{"compound": "the reaction CH3NCH2* → CH3NCH* + H* on N/Ti-terminated TiN(100)", "method": "optB88-vdW//rev-vdW-DF2", "remark": "not checked against measurements", "reaction energy (each species adsorbed separately) [eV]": 0.60}
{"compound": "the reaction CN* → C* + N* on Ir(111) precovered with 3.9 C per nm²", "system": "1.03 nm² cell", "method": "r²SCAN+rVV10//rev-vdW-DF2", "remark": "not checked against measurements; the search may have missed a lower arrangement of the layer", "reaction energy (each species adsorbed separately) [eV]": 0.46}
{"compound": "CHNH2* dissociation to CHNH* + H* over Si-terminated HfSi(210) (lattice constants b < c < a)", "method": "r²SCAN+rVV10//rev-vdW-DF2", "remark": "not checked against measurements", "reaction energy (each species adsorbed separately) [eV]": 0.29}
{"compound": "the reaction cyclo[CH(O)CHCHCHCHCH]* + O* → cyclo[CCHCH(O)CHCHCH]* + OH* on Ru(0001)", "method": "optB88-vdW//rev-vdW-DF2", "remark": "not checked against measurements", "reaction energy (each species adsorbed separately) [eV]": 1.09}
{"compound": "amorphous HfO2 with 6.7×10¹⁴ OH/cm²", "system": "reaction [C11H19O2]* + HfCl4 → Cl* + [C11H19O2]HfCl3* at a full inhibitor layer of 2,2,6,6-tetramethyl-3,5-heptanedione (enol) (bound by Hthd + OH* → C11H19O2* + H2O; 1.7 per nm²), 1.19 nm² cell", "method": "HSE06-D3(BJ)//r²SCAN+rVV10", "remark": "not checked against measurements; in the adsorbed product the ligand only bridges to the surface; one patch of a glass that a learned potential made", "reaction energy (from the separated reactants to the adsorbed products) [eV]": -1.36}
{"compound": "hydroxylated m-ZrO2(-111) slab carrying 4.5 bridging OH per nm²", "system": "reaction [C4H9S]* + HfCl4 → Cl* + [C4H9S]HfCl3 at a full inhibitor layer of butanethiol (bound by BuSH + OH* → C4H9S* + H2O; 3.0 per nm²), 1.33 nm² cell", "method": "HSE06-D3(BJ)//r²SCAN+rVV10", "remark": "not checked against measurements", "reaction energy (from the separated reactants to the separated products) [eV]": 0.90}
{"compound": "the reaction cyclo[CH(SiH)CHCHCHCH]* → (Cp)* + SiH* on Si-terminated C49-TiSi2(021) (axes a < c < b)", "method": "r²SCAN+rVV10//rev-vdW-DF2", "remark": "not checked against measurements", "reaction energy (each species adsorbed separately) [eV]": 0.12}
{"compound": "splitting of chemisorbed CH3NC into adsorbed CH2NC and a hydrogen adatom on Si-terminated Mo5Si3(110)", "method": "rev-vdW-DF2", "remark": "not checked against measurements", "reaction energy (each species adsorbed separately) [eV]": 0.05}
{"compound": "a-SiO2 surface, OH coverage 4.1 nm⁻²", "system": "reaction O-H* + O-Si(nPr)Cl2* → (O)2Si(nPr)Cl* + HCl (later ligand exchange; following O-H* + Si(nPr)Cl3 → O-Si(nPr)Cl2* + HCl; the grafted Si is bonded to one O of the surface), 1.45 nm² cell", "method": "HSE06-D3(BJ)//r²SCAN+rVV10", "remark": "not checked against measurements; one patch of a glass that a learned potential made", "reaction energy (to the separated products) [eV]": 0.67, "reaction energy (to the adsorbed products, before desorption) [eV]": 0.35, "desorption energy of the gaseous product [eV]": 0.32}
{"compound": "CHCHCHCHCH_ad → CHCHCCHCH_ad + H_ad on δ-Ni2Si (100) (Ni-terminated, axes b < a < c)", "method": "rev-vdW-DF2", "remark": "not checked against measurements", "reaction energy (each species adsorbed separately) [eV]": 0.00}
{"compound": "amorphous Al2O3 with 7.2×10¹⁴ OH/cm²", "system": "reaction [C2H5O]* + MoOCl4 → Cl* + [C2H5O]MoOCl3 at a full inhibitor layer of ethanol (bound by EtOH + OH* → C2H5O* + H2O; 5.4 per nm²), less one molecule per cell,, 1.11 nm² cell", "method": "HSE06-D3(BJ)//r²SCAN+rVV10", "remark": "not checked against measurements; one patch of a glass that a learned potential made; the slab has a lower form", "reaction energy (from the separated reactants to the separated products) [eV]": 0.36}
{"compound": "Mo (110), bare", "system": "reaction [C5H7O2]* + Mo(cht)(CO)3 → [C5H7O2]Mo(cht)(CO)2* + CO (Mo(cht)(CO)3 = tricarbonyl(cycloheptatriene)molybdenum) at a full inhibitor layer of acetylacetone (enol) (bound by Hacac → C5H7O2* + ½ H2; 3.3 per nm²), 1.54 nm² cell", "method": "r²SCAN+rVV10", "remark": "not checked against measurements", "reaction energy (from the separated reactants to the adsorbed products) [eV]": 1.55, "reaction energy (from the separated reactants to the separated products) [eV]": 1.56}
{"compound": "splitting of chemisorbed CH3CHCH2 into adsorbed CH3CHCH and a hydrogen adatom on Si-terminated NiSi2(111)", "method": "r²SCAN+rVV10//rev-vdW-DF2", "remark": "not checked against measurements", "reaction energy (each species adsorbed separately) [eV]": 0.20}
{"compound": "RhH(PF3)3(a) → RhH(PF3)2(a) + PF3(a) on the rhodium (111) surface", "method": "optB88-vdW//rev-vdW-DF2", "remark": "this method puts whole depositions too far uphill; a bond is so stretched that an adsorbate may be little more than its pieces; a ligand is bound by another atom than usual", "reaction energy (each species adsorbed separately) [eV]": -0.60}
{"compound": "H-covered Si(001)-(2×1) with rebonded SB step edges, apart from the reacting sites", "system": "reaction Br* + H* → HBr(g) (recombinative desorption) at two neighbouring rebonded atoms at a step's foot (Si-Br and Si-H), 4.73 nm² cell", "method": "HSE06-D3(BJ)//r²SCAN+rVV10", "remark": "not checked against measurements", "reaction energy (to the separated products) [eV]": 3.28, "reaction energy (to the adsorbed products, before desorption) [eV]": 2.92, "desorption energy of the gaseous product [eV]": 0.36}
{"compound": "Si-H/NH-terminated β-Si3N4(0001) (6.0 and 6.0 nm⁻², respectively)", "system": "reaction N-H* + SiMe3(NMe2) → N-SiMe3* + HNMe2 (SiMe3(NMe2) = (dimethylamino)trimethylsilane), 1.50 nm² cell", "method": "r²SCAN+rVV10", "remark": "not checked against measurements", "reaction energy (from the separated reactants to the adsorbed products) [eV]": -0.03, "reaction energy (from the separated reactants to the separated products) [eV]": 0.30, "desorption energy of the gaseous product [eV]": 0.33}
{"compound": "surface reaction CoO(acac)(ads) → Co(acac)(ads) + O(ads) on Co(0001)", "system": "acac: acetylacetonate", "method": "rev-vdW-DF2", "remark": "this method puts whole depositions too far uphill", "reaction energy (each species adsorbed separately) [eV]": 0.05}
{"compound": "the reaction C2H2* → CHC* + H* on Al-terminated θ-CuAl2(001) precovered with 13.7 O per nm²", "system": "1.46 nm² cell", "method": "RPBE//rev-vdW-DF2", "remark": "not checked against measurements; the surface itself rearranges; the layer rearranges into a lower form than its reference; an adsorbed state may be short-lived; the layer has a lower arrangement that the search missed; may include a further rebuilding of the surface", "reaction energy (each species adsorbed separately) [eV]": -0.76}
{"compound": "the reaction Ni(CH2CHCH2)* → Ni(CH2CHCH)* + H* on Al/Ni-terminated NiAl(110) precovered with 6.4 Al(CH3) per nm²", "system": "0.94 nm² cell", "method": "optB88-vdW//rev-vdW-DF2", "remark": "this method puts whole depositions too far uphill; the layer rearranges into a higher form than its reference, and a lower one may exist; an adsorbed state may be short-lived", "reaction energy (each species adsorbed separately) [eV]": 1.14}
{"compound": "the reaction BF2* → BF* + F* on W(110)", "method": "optB88-vdW//rev-vdW-DF2", "remark": "not checked against measurements", "reaction energy (each species adsorbed separately) [eV]": -0.53}
{"compound": "Cu(100) at a terrace loading of 3.9 Br/nm²", "system": "etch step *CuBr + *Br → CuBr2(g) (the Cu is an adatom, and takes Br from the terrace), 1.01 nm² cell", "method": "rev-vdW-DF2//r²SCAN+rVV10", "remark": "not checked against measurements; its electronic state is in doubt; the open-shell product is less sure", "reaction energy (to the separated products) [eV]": 3.20, "desorption energy of the gaseous product [eV]": 3.33}
{"compound": "Si0.5Ge0.5(100)-(2×1):H (one H per dimer atom)", "system": "etch step F2(g) → F (on a further Si) + F (on the site's own Si), with the surface's Ge-Si (the named bond) parted (the first reaction of F2 near the Si-Ge back bond of (*Ge)2(*GeH)SiH), at a site with one Ge that starts bonded to Si at 2.39, Si at 2.40, Si at 2.44 and Ge at 2.45 Å, 1.22 nm² cell", "method": "RPBE//r²SCAN+rVV10", "remark": "not checked against measurements; one random arrangement of the alloy", "reaction energy (from the separated reactants to the product) [eV]": -5.16}
{"compound": "Ge(100)-(2×1), with one Cl on each dimer atom", "system": "etch step (*Ge)GeCl3 → *GeCl + GeCl2(g) (GeCl2 leaving; once the site has reacted with 2 Cl2), 1.28 nm² cell", "method": "HSE06-D3(BJ)//r²SCAN+rVV10 with a ωB97M-V cluster correction", "remark": "r2SCAN+rVV10 missed its lab check on desorption; includes the strain of a crowded layer", "reaction energy (to the separated products) [eV]": 0.16, "desorption energy of the gaseous product [eV]": 0.36}
{"compound": "NH3* + I* → NH2* + HI* on Si-terminated NbSi2(10-12)", "method": "r²SCAN+rVV10//rev-vdW-DF2", "remark": "not checked against measurements", "reaction energy (each species adsorbed separately) [eV]": 0.99}